{"compound": "tetragonal Zr4NbGa3", "space_group": "I4/mcm", "system": "(101) facet, 4.7 Å thin film", "method": "r2SCAN", "calculated band gap [eV]": 0.0}
{"compound": "Hf2Ni4ZnIn", "system": "(10-10)-oriented film, ~7 Å thick", "method": "HSE06", "density of states within about 0.2 eV of the Fermi level [states/eV per atom]": 0.350}
{"compound": "trigonal VW2TaS8", "space_group": "P3m1", "system": "neutral sulfur vacancy (site 2 of 8), 36-atom simulation cell", "method": "MS-B86bl", "density of states within about 0.4 eV of the Fermi level [states/eV per atom]": 0.267, "spin polarisation near the Fermi level [%]": -11.63, "largest spin moment on one atom [μB]": 0.354}
{"compound": "tetragonal Nb5Ru", "space_group": "P4/mmm", "system": "neutral niobium vacancy (site 3 of 3), 24-atom simulation cell", "method": "PBEsol", "density of states within about 0.4 eV of the Fermi level [states/eV per atom]": 0.893}
{"compound": "trigonal GaAl5P4As2", "space_group": "P3m1", "system": "neutral phosphorus vacancy (site 4 of 4), 36-atom simulation cell", "method": "r2SCAN+D4", "remark": "doubtful", "net spin moment of the cell [μB]": 1}
{"compound": "triclinic Ga2TeSe", "space_group": "P-1", "system": "neutral antisite selenium on the gallium sublattice (site 4 of 4), vs. pure elements, 32 atoms/cell", "method": "PET-OMat-S+D3(BJ) (machine-learned potential)", "formation energy [eV]": 1.7}
{"compound": "Sr2ZrO4", "space_group": "Pbam", "system": "(010) surface, 5.1 Å film", "method": "r2SCAN", "ionization energy [eV]": 4.2}
{"compound": "La4SnAsS2", "space_group": "P2/m", "method": "PBEsol", "density of states within about 0.4 eV of the Fermi level [states/eV per atom]": 0.405}
{"compound": "SrLaCu2Ga12", "space_group": "I4/mmm", "method": "PBEsol", "volume [Å³/atom]": 18}
{"compound": "tetragonal In8P3Sb5", "space_group": "P4mm", "system": "silicon dopant on a phosphorus site (site 1 of 3), substitution level 1/6", "method": "PBEsol", "density of states within about 0.4 eV of the Fermi level [states/eV per atom]": 0.424}
{"compound": "hexagonal W3Se2Te4", "space_group": "P-6m2", "system": "bromine dopant on a selenium site, substitution level 1/8", "method": "HSE06", "calculated gap between filled and empty levels [eV]": 0.000}
{"compound": "orthorhombic PbSn2S2Se", "space_group": "Cmc2_1", "system": "(100) facet, 11.3 Å thin film", "method": "HISS", "calculated band gap [eV]": 1.4}
{"compound": "hexagonal Zr3O", "space_group": "P6_322", "system": "(11-20) facet, 14.0 Å thin film", "method": "BEEF-vdW", "remark": "doubtful: it includes the strain energy of another functional's geometry", "surface energy [J/m2]": 2.2}
{"compound": "Mg2Sc2MnS6", "system": "(110)-oriented film, thickness ≈ 10 Å, indices referred to the ordered cell, Te substituted for the outermost S", "method": "PBEsol", "electron affinity [eV]": 4.5}
{"compound": "trigonal Pt7Ag2", "space_group": "P-31m", "system": "(0001) facet, 20.7 Å thin film", "method": "HSEsol", "remark": "doubtful: it includes the strain energy of another functional's geometry", "surface energy [J/m2]": 1.6}
{"compound": "monoclinic In2Al3P2As3", "space_group": "C2", "system": "(100) facet, 18.2 Å thin film", "method": "TM", "electron affinity [eV]": 3.4}
{"compound": "monoclinic Ti7Mn2", "space_group": "C2/m", "method": "PBEsol", "formation energy [eV/atom]": -0.2}
{"compound": "triclinic In5GaAs2Sb4", "space_group": "P1", "system": "neutral antisite gallium on the antimony sublattice (site 4 of 4), 36-atom simulation cell", "method": "r2SCAN", "calculated gap between filled and empty levels [eV]": 0.000}
{"compound": "rhombohedral Ge6SiC", "space_group": "R3m", "system": "(11-20) facet, 7.6 Å thin film", "method": "r2SCAN", "electron affinity [eV]": 4.6}
{"compound": "cubic Ca2Rh6B", "space_group": "Fm-3m", "method": "PET-OMAD-S (machine-learned potential)", "lowest optical phonon at the zone centre (negative if imaginary) [cm⁻¹]": 97.65}
{"compound": "tetragonal Ti2Pd2GaBi", "space_group": "I-42d", "system": "(110) facet, 8.6 Å thin film", "method": "r2SCAN+D3(BJ)", "surface energy [J/m2]": 1.9}
{"compound": "monoclinic Pb2CoTeO6", "space_group": "C2/m", "system": "neutral oxygen vacancy (site 2 of 2), 30-atom simulation cell", "method": "HSE06", "calculated widest gap near the Fermi level [eV]": 3.356, "calculated gap between filled and empty levels [eV]": 3.356, "net spin moment of the cell [μB]": 9, "largest spin moment on one atom [μB]": 2.680}
{"compound": "hexagonal Fe3Al2Si", "space_group": "P6_3/mmc", "system": "(10-10) facet, 4.1 Å thin film", "method": "r2SCAN+rVV10", "net magnetic moment [μB/atom]": 1.3}
{"compound": "orthorhombic Ni3Au5", "space_group": "Cmmm", "system": "palladium dopant on a gold site (site 1 of 3), substitution level 1/20", "method": "r2SCAN", "density of states within about 0.4 eV of the Fermi level [states/eV per atom]": 0.918, "spin polarisation near the Fermi level [%]": -64.11, "net spin moment of the cell [μB]": 7.028, "largest spin moment on one atom [μB]": 0.766}